Computed values

| formula | symmetry | case | theory | ionization potential [eV] |
|---|---|---|---|---|
| Sb2Te3 | R-3m | sheet, 2 layers | r2SCAN+D3(BJ) | 4.69 |
| PbTe | - | (001) film, about 10 Å thick, with Sn for the outermost Pb | LDA | 4.55 |